crystal; case; theory; remark; Ea from the adsorbed reactant [eV]
reaction dmpd* → CH3C(CH2)CHC(CH2)CH2* + H* on Ru(10-15); dmpd: 2,4-dimethylpentadienyl; rev-vdW-DF2; this method missed its lab check; 0.77